Calculated properties

Within r2SCAN, KNiAu3(CN)6 (space group P312) is found to have an E$_{form}$ of 0.13 eV/atom.

Within r2SCAN, Rh$_2$AgZn$_3$ (space group Cmmm, no. 65) is found to have an E$_{form}$ of -0.37 eV/atom.

YSc$_4$Ag$_5$ (space group P4/mmm, no. 123) was studied in r2SCAN, where its E$_{form}$ equals -0.27 eV/atom.

Within r2SCAN, Y$_2$Ir$_2$Cu (space group Immm, no. 71) is found to have an E$_{form}$ of -0.71 eV/atom.

MgCo$_3$Ru$_3$P$_4$ (space group P$\bar{6}$m2, no. 187) was studied in r2SCAN, where its E$_{form}$ equals -0.57 eV/atom.

Within r2SCAN, HfNbMn$_2$ (space group P4/mmm, no. 123) is found to have an E$_{form}$ of -0.01 eV/atom.

Within r²SCAN+rVV10, GeVTe$_3$ (space group R$\bar{3}$, no. 148) is found to have an E$_{form}$ of -0.31 eV/atom.

Within r2SCAN, Y$_4$PtSe$_3$ (space group I4/mmm, no. 139) is found to have an E$_{form}$ of -1.83 eV/atom.

K$_3$Na$_8$Fe(NO$_3$)$_2$(SO$_4$)$_6$·6H$_2$O (space group R$\bar{3}$, no. 148) was studied in r²SCAN+U+rVV10, where its E$_{form}$ equals -1.61 eV/atom.

Ba$_5$Co$_5$O$_{13}$Cl (space group C2/m, no. 12) was studied in r²SCAN+U, where its E$_{form}$ equals -2.03 eV/atom.

Within r²SCAN+U, ZnFe$_2$F$_6$ (space group P4$_2$/mnm, no. 136) is found to have an E$_{form}$ of -2.56 eV/atom.

Within r2SCAN, Ba4HfN4 (space group P-1) is found to have an E$_{form}$ of -1.04 eV/atom.

La$_2$Al$_3$ (space group Cmce, no. 64) was studied in r2SCAN, where its E$_{form}$ equals -0.47 eV/atom.

Within r²SCAN+rVV10, Ag$_2$SiTe$_3$ (space group P2$_1$/c, no. 14) is found to have an E$_{form}$ of -0.07 eV/atom.

Co$_3$Ge$_2$Si (space group P1, no. 1) was studied in r2SCAN, where its E$_{form}$ equals -0.15 eV/atom.

NaTaSeS (space group P6$_3$mc, no. 186) was studied in r2SCAN, where its E$_{form}$ equals -1.23 eV/atom.

Within r²SCAN+U, CrTaF$_6$ (space group Fm$\bar{3}$m, no. 225) is found to have an E$_{form}$ of -2.98 eV/atom.

Ba$_3$Ca$_2$Au$_3$ (space group Cmcm, no. 63) was studied in r2SCAN, where its E$_{form}$ equals -0.63 eV/atom.

Within r²SCAN+U, Sr2FeUO6 (space group P21/c) is found to have an E$_{form}$ of -3.00 eV/atom.

Within r²SCAN+rVV10, RbIn2NpCl6 (space group R3) is found to have an E$_{form}$ of -1.81 eV/atom.

Within r2SCAN, K$_2$Np(BO$_3$)$_2$ (space group R$\bar{3}$m, no. 166) is found to have an E$_{form}$ of -2.77 eV/atom.

Ir2Zn3Ga (space group C2/c) was studied in r2SCAN, where its E$_{form}$ equals -0.26 eV/atom.

Within r²SCAN+rVV10, TlHgGaCl4 (space group C2/m) is found to have an E$_{form}$ of -1.12 eV/atom.

Within r²SCAN+rVV10, CuGa4AlTe8 (space group P-42m) is found to have an E$_{form}$ of -0.39 eV/atom.

Cr2MnGeN (space group Pmm2) was studied in r2SCAN, where its E$_{form}$ equals -0.33 eV/atom.

Within r2SCAN, NiPtCu$_3$ (space group Pnma, no. 62) is found to have an E$_{form}$ of -0.07 eV/atom.

Within r2SCAN, InGa$_2$ (space group P6$_3$/mmc, no. 194) is found to have an E$_{form}$ of 0.12 eV/atom.

AgPbSeF (space group P4/nmm, no. 129) was studied in r2SCAN, where its E$_{form}$ equals -1.17 eV/atom.

LaPdSn$_2$ (space group Cmcm, no. 63) was studied in r2SCAN, where its E$_{form}$ equals -0.85 eV/atom.

BaPd$_2$Sn$_2$ (space group P2$_1$/m, no. 11) was studied in r2SCAN, where its E$_{form}$ equals -0.75 eV/atom.

Hf5Se4 (space group I4/m) was studied in r2SCAN, where its E$_{form}$ equals -1.06 eV/atom.

Heusler GdAg$_2$In was studied in r2SCAN, where its E$_{form}$ equals -0.38 eV/atom.